GeIn₂S₂Te₂, 2D sheet, lattice fixed to that of GeBi₂S₂Te₂; PBEsol (remark: doubtful); E_vac − E_F: 5.4 eV
MoSe₂ (molybdenum(IV) selenide), 2D sheet; PBE; E_vac − E_F: 4.6 eV
TiSTe, 2D sheet, -0.75% in-plane uniaxial strain perpendicular to the shortest lattice vector; PBEsol; E_vac − E_F: 5.0 eV
CuFeCl₄, 2D sheet, biaxially strained in plane by +0.5%; PBE; E_vac − E_F: 6.3 eV
ReMoTe₄, 2D sheet; r²SCAN; E_vac − E_F: 4.4 eV
TiTe2, sheet; r²SCAN; E_vac − E_F: 4.9 eV
TaMoSe₄, 2D sheet; MS2; E_vac − E_F: 5.6 eV
MoReS₄, 2D sheet; PBE; E_vac − E_F: 4.5 eV
NbWS₂Se₂, 2D sheet, biaxially strained in plane by -0.75%; LDA (remark: doubtful); E_vac − E_F: 6.0 eV
LiF₂, 2D sheet, lattice fixed to that of AgF₂; PBE (remark: doubtful); E_vac − E_F: 7.6 eV
VHfPTe₂, 2D sheet; RPBE; E_vac − E_F: 4.7 eV
TaInPCl, 2D sheet, biaxially strained in plane by +1.5%; PBE (remark: doubtful); E_vac − E_F: 4.2 eV
NiO (nickelous oxide), 2D sheet; r²SCAN; E_vac − E_F: 4.9 eV
BiTaSe₄, 2D sheet, +1% in-plane uniaxial strain perpendicular to the shortest lattice vector; PBE; E_vac − E_F: 5.5 eV
VCrCl₆, 2D sheet; PBEsol; E_vac − E_F: 5.8 eV
WSe2, sheet; optB86b-vdW; E_vac − E_F: 5.1 eV
TaAsCl, 2D sheet, +3.2% uniaxial strain along the shortest lattice vector; PBE (remark: doubtful: the cells may differ in a second way, such as a distortion that only some of them made, so their differences needn't come from the stated change); E_vac − E_F: 5.2 eV
V₂CO₂, 2D sheet; RPBE (remark: doubtful); E_vac − E_F: 5.3 eV
HfTaS₂Se₂, 2D sheet; WC; E_vac − E_F: 5.1 eV
NbOTe, 2D sheet, lattice fixed to that of NbOSe; PBEsol (remark: doubtful); E_vac − E_F: 4.2 eV
GeSb₂Se₂Te₂, 2D sheet, lattice fixed to that of SnSb₂Se₂Te₂; PBE (remark: doubtful); E_vac − E_F: 5.2 eV
Hf3S2Se2Te2, sheet, -0.5% biaxial strain in its plane; PBEsol; E_vac − E_F: 4.9 eV
WVS2Te2, sheet, +1.5% biaxial strain in its plane; r²SCAN (remark: doubtful); E_vac − E_F: 4.7 eV
WTe₂ (tungsten(IV) telluride), 2D sheet, +4% in-plane uniaxial strain perpendicular to the shortest lattice vector; WC; E_vac − E_F: 4.4 eV